{"formula": "ZnO/Mg0.125Zn0.875O heterojunction on Mg0.125Zn0.875O(0001)", "xc": "HSE06 + spin-orbit coupling", "remark": "this method failed a lab check: barrier for holes", "valence band step from Mg0.125Zn0.875O to ZnO [eV]": 0.103}
{"formula": "β-Al1.5In0.5O3/β-AlIn0.5Ga0.5O3 heterojunction on β-Ga2O3(010)", "xc": "a dielectric-dependent hybrid + spin-orbit coupling", "remark": "this method failed a lab check: barrier for holes", "valence band step from β-AlIn0.5Ga0.5O3 to β-Al1.5In0.5O3 [eV]": -0.175}